{"compound": "a-In–Ga–Zn–O with cation ratio In:Ga:Zn = 1:4:1", "system": "O atom (bonded to 2 In and 2 Ga; 2.65 Å from the defect) at an O vacancy with one H 3.1 Å away (charge -1; as H on metal; the missing O was bonded to 3 Ga; the metals nearest to the vacant site are Ga at 1.6 Å, Ga at 2.3 Å, Ga at 2.6 Å, Ga at 3.0 Å and Zn at 3.2 Å)", "method": "LAK on r²SCAN geometries", "remark": "such values missed their lab check; a learned potential made the glass; it may ionize in a larger cell; metals trap two of the electrons, and in HSE06 such forms are almost never as stable as charge +1; includes a lasting rearrangement of the glass", "nuclear quadrupole coupling constant C_Q of ¹⁷O [MHz]": 2.33}
{"compound": "amorphous oxide of Ga and Zn in the atomic ratio 1:1", "system": "O atom (bonded to 2 Ga and 1 Zn; 3.04 Å from the defect) at an O vacancy holding one H (charge -1; as H on metal; the missing O was bonded to 2 Ga and 1 Zn; nearest metals Ga at 1.2 Å, Ga at 1.8 Å, Zn at 2.1 Å, Ga at 3.4 Å and Ga at 3.7 Å)", "method": "LAK on r²SCAN geometries", "remark": "such values missed their lab check; a learned potential made the glass; metals trap two of the electrons", "nuclear quadrupole coupling constant C_Q of ¹⁷O [MHz]": 6.05}
{"compound": "amorphous InGaZnO4 quenched at 270 K/ps", "system": "O atom (neighbours Ga at 1.87 Å (which has 4 O), Zn at 1.97 Å (4 O), Ga at 2.05 Å (4 O), Zn at 2.12 Å (4 O); 2.38 Å from the defect) at an O vacancy with one H 2.3 Å away (charge -1; as H on metal; the missing O was bonded to 2 In and 2 Zn; the metals nearest to the vacant site are Zn at 1.6 Å, In at 1.8 Å, Zn at 1.9 Å, In at 2.3 Å and Ga at 3.4 Å)", "method": "HSE06 on r²SCAN geometries", "remark": "such values missed their lab check; a learned potential made the glass; it may ionize in a larger cell; metals trap two of the electrons, and in HSE06 such forms are almost never as stable as charge +1; the sign means little, as η is near 1", "nuclear quadrupole coupling constant C_Q of ¹⁷O [MHz]": 3.62, "electric field gradient asymmetry parameter": 0.93}
{"compound": "a-In–Ga–Zn–O with cation ratio In:Ga:Zn = 3:2:1", "system": "O atom (bonded to 2 In and 1 Ga at 1.80 to 2.26 Å), defect-free, melt-quenched sample 6", "method": "HSE06 on r²SCAN geometries", "remark": "such values missed their lab check; a learned potential made the glass", "nuclear quadrupole coupling constant C_Q of ¹⁷O [MHz]": 5.55}
{"compound": "amorphous oxide of In and Ga in the atomic ratio 1:2", "system": "O atom (bonded to 4 In; to 3 In without the defect; 3.57 Å from the defect) at interstitial H (charge -1; as a hydroxyl; nearest metals Ga at 2.3 Å, In at 2.5 Å, In at 2.5 Å, In at 2.8 Å and Ga at 3.1 Å)", "method": "r2SCAN", "remark": "such values missed their lab check; a learned potential made the glass; metals trap two of the electrons, and in HSE06 such forms are almost never as stable as charge +1; includes a lasting rearrangement of the glass", "nuclear quadrupole coupling constant C_Q of ¹⁷O [MHz]": 1.99, "electric field gradient asymmetry parameter": 0.68}
{"compound": "amorphous oxide of In and Ga in the atomic ratio 2:1", "system": "O atom (bonded to 2 In and 1 Ga; 2.98 Å from the defect) at interstitial H (charge -1; as H on metal; nearest metals Ga at 1.5 Å, In at 2.5 Å, Ga at 2.6 Å, Ga at 3.1 Å and In at 3.4 Å)", "method": "HSE06 on r²SCAN geometries", "remark": "such values missed their lab check; a learned potential made the glass; usually not the lowest form at this charge; includes a lasting rearrangement of the glass", "nuclear quadrupole coupling constant C_Q of ¹⁷O [MHz]": 5.37}
{"compound": "amorphous oxide of In and Zn in the atomic ratio 5:1", "system": "O atom (bonded to 4 In at 2.10 to 2.27 Å), defect-free, melt-quenched sample 7", "method": "HSE06 on r²SCAN geometries", "remark": "such values missed their lab check; a learned potential made the glass", "nuclear quadrupole coupling constant C_Q of ¹⁷O [MHz]": 2.06}
{"compound": "amorphous oxide of Ga and Zn in the atomic ratio 2:1", "system": "O atom (bonded to 2 Ga and 1 Zn; 3.83 Å from the defect) at interstitial H (charge -1; as H on metal; nearest metals Ga at 1.6 Å, Zn at 1.8 Å, Ga at 2.9 Å, Ga at 3.2 Å and Zn at 3.2 Å)", "method": "LAK on r²SCAN geometries", "remark": "such values missed their lab check; a learned potential made the glass; usually not the lowest form at this charge", "nuclear quadrupole coupling constant C_Q of ¹⁷O [MHz]": -4.57}
{"compound": "amorphous-phase Ga2O3", "system": "O atom (bonded to 3 Ga; 2.83 Å from the defect) at an O vacancy holding one H (charge -1; as H on metal; the missing O was bonded to 3 Ga; nearest metals Ga at 1.4 Å, Ga at 1.7 Å, Ga at 2.1 Å, Ga at 3.1 Å and Ga at 3.5 Å)", "method": "LAK on r²SCAN geometries", "remark": "such values missed their lab check; a learned potential made the glass; metals trap two of the electrons", "nuclear quadrupole coupling constant C_Q of ¹⁷O [MHz]": 4.77}
{"compound": "a-In–Ga–Zn–O with cation ratio In:Ga:Zn = 2:3:1", "system": "O atom (bonded to 3 In at 2.05 to 2.10 Å), defect-free, melt-quenched sample 3", "method": "HSE06 on r²SCAN geometries", "remark": "such values missed their lab check; a learned potential made the glass", "nuclear quadrupole coupling constant C_Q of ¹⁷O [MHz]": 6.09}
{"compound": "amorphous oxide of In and Ga in the atomic ratio 1:1", "system": "O atom (bonded to 2 In and 1 Ga; 3.46 Å from the defect) at an O vacancy with one H 3.2 Å away (charge -1; as H on metal; the missing O was bonded to 3 In and 1 Ga; the metals nearest to the vacant site are Ga at 1.7 Å, In at 1.8 Å, In at 2.5 Å, Ga at 3.6 Å and Ga at 3.7 Å)", "method": "LAK on r²SCAN geometries", "remark": "such values missed their lab check; a learned potential made the glass; metals trap two of the electrons, and in HSE06 such forms are almost never as stable as charge +1", "nuclear quadrupole coupling constant C_Q of ¹⁷O [MHz]": 4.98}
{"compound": "amorphous oxide of Ga and Zn in the atomic ratio 5:1", "system": "O atom (bonded to 2 Ga and 1 Zn; 2.19 Å from the defect) at an O vacancy (charge 0; the missing O was bonded to 3 Ga and 1 Zn; nearest metals Ga at 1.4 Å, Ga at 1.8 Å, Zn at 2.6 Å, Ga at 2.8 Å and Ga at 3.5 Å)", "method": "HSE06 on r²SCAN geometries", "remark": "such values missed their lab check; a learned potential made the glass; includes a lasting rearrangement of the glass", "nuclear quadrupole coupling constant C_Q of ¹⁷O [MHz]": 5.72}